Crystal & Space group & System & Theory & Remark & Result \\
\hline
ZnCd5Se3TeS2 & Pm & - & M06-SX & doubtful: it includes the strain energy of another functional's geometry & mixing enthalpy with respect to Pm ZnCd5Se3Te3 and Pm ZnCd5Se3S3 10.27 meV/atom \\
BaPdCuGa2 & P4/nmm & (110)-oriented surface, 6.5 Å thick layer & GGA-PBEsol & - & surface energy γ 0.8 J/m^2 \\